* SrCoO2 (Pnma): r²SCAN+U energy of formation -2.16 eV/atom
* Au2ICl (I41md): rev-vdW-DF2 energy of formation -0.12 eV/atom
* orthorhombic PtTl₂Se₂ (Pbam): r²SCAN+rVV10 energy of formation -0.43 eV/atom
* trigonal GaCeSi₂ (P-3m1): r2SCAN meta-GGA energy of formation -0.48 eV/atom